First-principles data

We ran DFT-r2SCAN on Cr2IrRu5 (Amm2) and found that its modulus of the Cr atomic spin moment with SO coupling is 2.41 Bohr magnetons, its modulus of the Ru atomic spin moment with SO coupling is 0.62 Bohr magnetons, its modulus of the Ir atomic spin moment with SO coupling is 0.31 Bohr magnetons and its total spin moment M_spin with spin–orbit coupling (SOC) is 1.68 μB per formula unit.
We ran DFT-r2SCAN on K3O6PuRb2 (C2/m) and found that its modulus of the Pu atomic spin moment with SO coupling is 1.11 Bohr magnetons and its total spin moment M_spin with spin–orbit coupling (SOC) is 0.97 μB per formula unit.
When CrCoIr6 (P4/mmm) is calculated with DFT-r2SCAN, the modulus of the Cr atomic spin moment with SO coupling is 2.32 Bohr magnetons, the modulus of the Co atomic spin moment with SO coupling is 2.03 Bohr magnetons, the modulus of the Ir atomic spin moment with SO coupling is 0.33 Bohr magnetons and the total spin moment M_spin with spin–orbit coupling (SOC) is 1.51 μB per formula unit.
We ran r2SCAN+rVV10 on MnPdTe6 (R-3) and found that its modulus of the Mn atomic spin moment with SO coupling is 3.19 Bohr magnetons and its total spin moment M_spin with spin–orbit coupling (SOC) is 2.61 μB per formula unit.
When At6Cs2GdK (Fm-3m) is calculated with r2SCAN+rVV10, the modulus of the Gd atomic spin moment with SO coupling is 6.99 Bohr magnetons and the total spin moment M_spin with spin–orbit coupling (SOC) is 6.99 μB per formula unit.
When AuCrS4 (P2/m) is calculated with DFT-r2SCAN, the modulus of the Cr atomic spin moment with SO coupling is 2.73 Bohr magnetons.
We ran DFT-r2SCAN on Pt4VZn3 (P4/mmm) and found that its modulus of the V atomic spin moment with SO coupling is 1.55 Bohr magnetons.
We ran DFT-r2SCAN on Cs2IrO6Pd (P-3m1) and found that its modulus of the Ir atomic spin moment with SO coupling is 1.02 Bohr magnetons and its modulus of the O atomic spin moment with SO coupling is 0.21 Bohr magnetons.
We ran DFT-r2SCAN on Cu10Fe3Mn2S20Sn5 (I222) and found that its modulus of the Mn atomic spin moment with SO coupling is 4.14 Bohr magnetons and its modulus of the Fe atomic spin moment with SO coupling is 3.23 Bohr magnetons.
When Pb2CdPuO6 (C2/m) is calculated with r2SCAN+U, the modulus of the Pu atomic spin moment with SO coupling is 1.71 Bohr magnetons.
When ZrTiTa2 (F-43m) is calculated with DFT-r2SCAN, the modulus of the Zr atomic spin moment with SO coupling is 0.17 Bohr magnetons, the modulus of the Ti atomic spin moment with SO coupling is 1.12 Bohr magnetons and the total spin moment M_spin with spin–orbit coupling (SOC) is 1.38 μB per formula unit.
We ran r2SCAN+rVV10 on PuTe4Tl2Zn2 (C2/m) and found that its modulus of the Pu atomic spin moment with SO coupling is 5.03 Bohr magnetons.
We ran r2SCAN+rVV10 on AgMnTe2 (Ibam) and found that its modulus of the Mn atomic spin moment with SO coupling is 4.04 Bohr magnetons and its total spin moment M_spin with spin–orbit coupling (SOC) is 4.02 μB per formula unit.
When HfMnAs (Pnma) is calculated with DFT-r2SCAN, the modulus of the Mn atomic spin moment with SO coupling is 2.92 Bohr magnetons.
When BiCl6CsV (P312) is calculated with r2SCAN+U+rVV10, the modulus of the V atomic spin moment with SO coupling is 2.50 Bohr magnetons and the total spin moment M_spin with spin–orbit coupling (SOC) is 2.99 μB per formula unit.
When CeNa3Pa2Te6 (C2/m) is calculated with r2SCAN+rVV10, the modulus of the Ce atomic spin moment with SO coupling is 1.23 Bohr magnetons and the modulus of the Pa atomic spin moment with SO coupling is 1.29 Bohr magnetons.
When Rb3PtO2 (Pnnm) is calculated with r2SCAN+rVV10, the modulus of the Pt atomic spin moment with SO coupling is 0.32 Bohr magnetons and the modulus of the O atomic spin moment with SO coupling is 0.17 Bohr magnetons.
We ran r2SCAN+rVV10 on Eu3GaNa3Sb4 (P63mc) and found that its modulus of the Eu atomic spin moment with SO coupling is 6.86 Bohr magnetons and its total spin moment M_spin with spin–orbit coupling (SOC) is 20.90 μB per formula unit.
When AlAm2O6Ta (I4/m) is calculated with DFT-r2SCAN, the modulus of the Am atomic spin moment with SO coupling is 6.04 Bohr magnetons.
When CoPdPt (C2/m) is calculated with DFT-r2SCAN, the modulus of the Co atomic spin moment with SO coupling is 2.23 Bohr magnetons, the modulus of the Pd atomic spin moment with SO coupling is 0.28 Bohr magnetons, the modulus of the Pt atomic spin moment with SO coupling is 0.40 Bohr magnetons and the total spin moment M_spin with spin–orbit coupling (SOC) is 2.76 μB per formula unit.
We ran DFT-r2SCAN on MnS2Sb (R-3m) and found that its modulus of the Mn atomic spin moment with SO coupling is 3.77 Bohr magnetons and its total spin moment M_spin with spin–orbit coupling (SOC) is 4.04 μB per formula unit.
We ran DFT-r2SCAN on Ba4Os6O18Cl (I23) and found that its modulus of the Os atomic spin moment with SO coupling is 0.53 Bohr magnetons.
When Cl8CsInPu2 (P2/m) is calculated with r2SCAN+rVV10, the modulus of the Pu atomic spin moment with SO coupling is 4.50 Bohr magnetons.
When Eu2I3SbSr (P4/mmm) is calculated with r2SCAN+rVV10, the modulus of the Eu atomic spin moment with SO coupling is 6.89 Bohr magnetons and the total spin moment M_spin with spin–orbit coupling (SOC) is 13.95 μB per formula unit.